Computed values

At the r2SCAN+rVV10 level, Fm-3m Co(100) on Pbam Ti9Se2(010) shows a separation work of 3.21 J/m² and a shortest nearest-neighbor distance across the interface of 2.42 angstrom.

At the r2SCAN+rVV10 level, HfZrO4 (101) (P-1) [baddeleyite (-101)] on top of ZnO (10-10) (P63mc) shows a separation work of 1.86 J/m², a shortest nearest-neighbor distance across the interface of 1.98 angstrom and an interfacial dipole of 0.40 eV.

At the r2SCAN+rVV10 level, Ir2P (100) (Fm-3m) on top of NbN (10-10) (P-6m2) shows a separation work of 3.50 J/m², a shortest nearest-neighbor distance across the interface of 2.04 angstrom and a contact potential Vc of -0.53 eV.

At the r2SCAN+rVV10 level, AlGaN2 (010) (Pmc21) [wurtzite (10-10)] on top of Al2O3 (01-12) (R-3c) shows a separation work of 1.26 J/m², a shortest nearest-neighbor distance across the interface of 1.92 angstrom and an interfacial dipole of -0.04 eV.

According to r2SCAN+rVV10, NiSi2 (110) (Fm-3m) on top of Bi2OS2 (001) (P4/nmm) (remark: this method failed a lab check: work of separation) has a separation work of 0.63 J/m².

According to r2SCAN+rVV10, HoAs (100) (Fm-3m) on top of TbAs (100) (Fm-3m) has a separation work of 1.87 J/m², a shortest nearest-neighbor distance across the interface of 2.88 angstrom and a contact potential Vc of 0.06 eV.

According to r2SCAN+rVV10, TiAl(101) on Ta-ended TaN(10−11) (tungsten carbide structure) (remark: this method failed its lab check) has an ideal work of separation (W_sep) of 3.89 J/m², an adhesion work (no more than twice the surface energy of the metal) of 3.89 J/m² and a wetting angle θ of 26 degrees.

According to r2SCAN+rVV10, Fm-3m Ir(100) on I4/mmm Ba2HfS4(101) (remark: this method failed a lab check: work of separation) has a separation work of 2.39 J/m².

According to r2SCAN+rVV10, HoHg (111) (Pm-3m) on top of Co (111) (Fm-3m) has a separation work of 3.04 J/m², a shortest nearest-neighbor distance across the interface of 2.65 angstrom and a contact potential Vc of -0.95 eV.

At the r2SCAN+rVV10 level, I41/amd TiO2(112) on R-3m NaLuS2(10-14) shows a separation work of 1.09 J/m², a shortest nearest-neighbor distance across the interface of 2.11 angstrom and an interfacial dipole of 1.05 eV.

According to r2SCAN+rVV10, Fd-3m PrPt2(110) on F-43m ZnS(110) (remark: this method failed a lab check: work of separation) has a separation work of 1.56 J/m².

At the r2SCAN+rVV10 level, ZnSiAs2 (110) (I-42d) on top of AlGaAs2 (112) (P-4m2) [zincblende (110)], coincidence cell 3 shows a separation work of 1.77 J/m², a distance between the closest film and substrate atoms of 2.39 angstrom and an interfacial dipole of 0.11 eV.